Calculated properties

Calculations on the band of the Si-O stretch of O bonded to Ru and Si (one mode per cell) at the reacting site after the step O-Ru(C5H5)* + H2O → O-Ru(OH)* + CpH (earlier: RuCp2 binds at O-H and loses Cp as CpH) on α-cristobalite SiO2(101) surface with 4.9 single silanol groups per nm² (A_cell = 1.6 nm²) with r2SCAN+rVV10 (remark: such values missed their lab check in r2SCAN+rVV10; the product may have lower forms) yield a harmonic frequency of 985 cm^-1 and a harmonic frequency of the deuterated isotopologue (D replacing H) of 979 cm^-1.